a Ga vacancy near the SiO2 interface on both polar faces of Al0.25Ga0.75N (depth 3.2 Å into Al0.25Ga0.75N from interface 1 (metal-face Al0.25Ga0.75N(0001)/SiO2 interface), bonded to 4 N) was studied in HISS (remark: one site in one model; a broken-symmetry spin state; the same calculation in HSE06 missed its lab check), where its trap energy E_T − E_V for the +1/0 transition, with respect to the Al0.25Ga0.75N valence band equals 1.45 eV.
Within HSE06, a V_N carrying 2 extra H atoms near the Al2O3/Al0.25Ga0.75N(0001) heterointerface (distance from interface 1 1.5 Å, within Al0.25Ga0.75N, (0001) Ga-face in contact with Al2O3) (remark: one site in one model; a metastable level; this method missed its lab check) is found to have a trap energy E_T − E_V for the +1/0 transition, with respect to the Al0.25Ga0.75N valence band of 3.34 eV and a trap energy E_T − E_V for the 0/-1 transition, with respect to the Al0.25Ga0.75N valence band of 2.69 eV.